DFT results

Task: estimate the DFT-PBE result for the point defect Mn_Ni in Ni (on 1 of 27 sublattice sites).
Answer: density of states within about 0.4 eV of the Fermi level 1.458 states/eV per atom, spin polarisation near the Fermi level -61.40 %, net spin moment of the cell 19.91 μB and largest spin moment on one atom 3.194 μB

Task: estimate the WC result for C substituting for B in LaB6 [Pm-3m] (1 in 24).
Answer: density of states within about 0.4 eV of the Fermi level 0.136 states/eV per atom